| crystal | system | theory | remark | effective correlation energy U_eff at charge state +1 [eV] |
|---|---|---|---|---|
| O interstitial near the SiO2/4H-SiC(11-20) interface | 0.6 Å into the amorphous SiO2 from interface 1, bonded to 2 Si at charge +2, bonded to 2 Si at charge -2 | HISS | one site in one model; the defect moves or rebonds away from this site; the same calculation in HSE06 missed its lab check | -0.19 |